Task: estimate the LC-ωPBE result for a Si dangling bond (backed by three O) near the interface of SiO2 on Si0.75Ge0.25(001) strained to Si (3.6 Å into the amorphous SiO2 from interface 2, total charge 0, reaction: Si• + HF → Si-F + H) (remark: one path at one site in one model; the released atom ends up bonded, not free; not checked against measurements).
Answer: initial-state energy, E_IS, with the lone neutral dangling bond and HF in the gas phase as the energy zero -0.29 eV, apparent activation energy relative to the separated neutral dangling bond and gas-phase HF 0.79 eV and asymptotic reaction energy (separated reactants to separated products) -1.07 eV

Q: What does r2SCAN+rVV10//rev-vdW-DF2 give for the dissociation of adsorbed Co(CH2CHCH2)(CO) into adsorbed Co(CH2CHCH2) and CO on the Si-terminated CoSi2(111) surface (remark: this method puts whole depositions too far uphill)?
A: The reaction energy relative to isolated adsorbed species, without coadsorbate interactions is -0.45 eV.

Task: estimate the r2SCAN+rVV10 result for polar Pca2₁ ZrO2 with cation-site fractions of 3.12% Lu and 3.12% Nb (fully relaxed, one Zr30LuNbO64 SQS, uniform shift-across (SA) switching path through Pbcm, O passing through the cation planes).
Answer: average displacement of the anions with respect to the cations 0.697 Å and effective charge per anion over the polarization reversal path -2.02 e

Task: estimate the rev-vdW-DF2 result for CH3CHCH2 on Ru(0001) (remark: this method missed its lab check).
Answer: adsorption energy E_ads (negative = bound) -1.45 eV and formation energy w.r.t. CH4(g) + H2(g) 1.38 eV

Task: estimate the DFT-PBEsol result for monoclinic ZrO2, space group P21/c, with Mg on 3.12% and Nb on 6.25% of cation sites (zero external stress, random alloy modelled by one Zr29Nb2MgO64 SQS) (remark: not checked against measurements).
Answer: short lattice constant of the pseudocubic cell 5.112 Å, intermediate pseudocubic lattice constant 5.195 Å and longest edge of the pseudocubic cell 5.286 Å

Q: What does DFT-r2SCAN give for polar orthorhombic (space group No. 29) ZrO2 co-substituted with Ga (3.12% of cation sites) and Sc (3.12% of cation sites) plus compensating O-site vacancies (1.56% of O sites) (zero external stress, random alloy modelled by one Zr30GaScO63 SQS) (remark: not checked against measurements)?
A: The VRH bulk modulus is 198 GPa and the modulus of rigidity (Hill average) is 95 GPa.

Task: estimate the ωB97M-V/C-PCM//B3LYP-D4 result for the aqueous cleavage of the Hf-O bond of Hf(OH)3-OZr(OH)3 (a cluster model of doped or mixed HfO2) by H3PO4 (3 additional explicit water molecules, 1 M etchant, pathway in which the metal first binds the incoming group) (remark: this method missed its lab check; includes the metal's uptake of water; the metal may hold too few waters; forms with a further bridge, which can be much lower, were left out).
Answer: ΔG_RC relative to isolated reactants (T = 25 °C) -68.9 kJ mol⁻¹, ΔG_TS1 relative to the sum of the isolated reactants (Hf–O bond making, T = 25 °C) -81.7 kJ mol⁻¹, Gibbs free energy of the first intermediate (bond intact, new non-water ligand on the metal) relative to the separated reactants at 25 °C -137.7 kJ mol⁻¹, ΔG‡(TS2, H transfer) measured from the separated reactants at 25 °C -119.6 kJ mol⁻¹, second-intermediate free energy referenced to the free reactants (bond not yet broken, entering group other than water bonded to the metal, 25 °C) -145.3 kJ mol⁻¹ and G(TS3, Hf-O forming) − G(separated reactants) at 25 °C -150.6 kJ mol⁻¹

Q: What does DFT-PBEsol give for monoclinic HfO2, space group P21/c, with Sc on 12.5% and Nb on 12.5% of cation sites (zero external stress, random alloy modelled by one Hf24Sc4Nb4O64 SQS) (remark: not checked against measurements)?
A: The short lattice constant of the pseudocubic cell is 5.073 Å, the intermediate pseudocubic lattice constant is 5.154 Å and the longest edge of the pseudocubic cell is 5.249 Å.

Q: What does transition-state theory on rev-vdW-DF2//r2SCAN+rVV10 give for the reaction Ru(tmm)(CO)3 → Ru(tmm)(CO)2* + CO* (Ru(tmm)(CO)3 = tricarbonyl(trimethylenemethane)ruthenium) at a full inhibitor layer of butylamine (bound by BuNH2 → C4H10N* + ½ H2; 6.1 per nm²), less one molecule per cell, on bare Cu(111) (1.48 nm² cell, gas at 10 Pa) (remark: not checked against measurements; an unconfirmed saddle; the product can fall back, so it assumes a further step that takes 1 s; with estimated vibrations)?
A: The log10(net TOF / s⁻¹) at 150 °C, without competing reactions is -44.3, the log10(net TOF / s⁻¹) at 250 °C, without competing reactions is -38.4 and the log10(net TOF / s⁻¹) at 350 °C, without competing reactions is -34.3.

Q: What does PBEsol on HSE06 geometries give for a vacancy on the oxygen sublattice paired with lanthanum substituting for hafnium in monoclinic hafnium oxide (charge 0, spin 1/2, on the O site with 3 Hf at a mean 2.08 Å, about C1 symmetry, nucleus: O with 4 Hf at 2.15 to 2.29 Å, 2.17 Å from the atom with the most spin)?
A: The isotropic ¹⁷O HFCC is -15.9 MHz, the b(¹⁷O) in A∥ = a + 2b is -4.97 MHz, the ¹⁷O quadrupole coupling constant is 0.56 MHz and the spin density integrated over the atom's Voronoi cell is 0.082 electrons.

Task: estimate the optB88-vdW on rev-vdW-DF2 geometries result for an ordered monolayer of the sulfonic acid C6H6O3S (R-SO3H → RSO3* + H*, R = phenyl, H* on a surface anion) on (001) face of bare monoclinic WO3 (molecular coverage 1.84 nm⁻², 1 per periodic cell) (remark: not checked against measurements; protons moved, so the layer isn't quite the equation's product).
Answer: per-molecule reaction energy ΔE_r (from the uncoated surface and gaseous reactant, ΔE_r < 0 favorable) -1.67 eV

Task: estimate the LAK result for O_i in a supercell of m-ZrO2(010) between TiN(001) electrode slabs with an added 5.5 O per nm² (at a depth of 2.4 Å into the electrode from interface 1, 9.2×10¹³ cm⁻²) (remark: one site in one model; the defect moves or rebonds away from this site; only its sign was checked against measurements).
Answer: electron injection barrier shift (positive = EWF increase) -0.04 eV

Task: estimate the DD-RSH-CAM result for lanthanum substituting for tantalum in Ta3N5 (tantalum(V) nitride) in Cmcm, no. 63 (8f Wyckoff site, 6 N neighbours, mean distance 2.09 Å) (remark: less sure for a partly filled d or f shell).
Answer: charge-state transition level (4+/0) referenced to the VBM 0.80 eV, charge-state transition level (4+/0) under the CBM 1.50 eV, charge-state transition level (0/2-) referenced to the VBM 1.48 eV and charge-state transition level (0/2-) under the CBM 0.82 eV

Task: estimate the r2SCAN on HSE06 geometries result for Co on Zn's site in wurtzite ZnO in P63mc (charge 0, spin 3/2, about C3v symmetry).
Answer: spin population summed over all Co atoms 2.65 electrons, spin population summed over all O atoms 0.32 electrons and spin population summed over all Zn atoms 0.03 electrons

Q: What does transition-state theory on rev-vdW-DF2//r2SCAN+rVV10 give for the reaction PH3 → PH2* + H* (with the H going to the surface's O, opening one of the surface's Si-O bonds) on methylated a-SiO2 slab modeling SiOCH, bearing 2.8 Si-CH3 groups and 1.4 OH groups per nm² (1.45 nm² surface unit cell, gas-phase pressure of 10 Pa) (remark: this method missed its lab check on sticking probabilities; a lower path may exist; one patch of a glass that a learned potential made; the slab may have a lower form; with estimated vibrations)?
A: The base-10 logarithm of the unimolecular rate constant from the adsorbed state in s⁻¹ at 250 °C is -15.4.

Task: estimate the r2SCAN+rVV10 result for the reaction H(g) → H(surface) on NiAl(110) slab, initially bare, with H surface coverage of 26.0 atoms per square nanometre (0.92 nm^2 surface supercell) (remark: this method missed its lab check; a rebuilt layer, which a real surface needn't reach).
Answer: average reaction energy from zero to this coverage -2.38 eV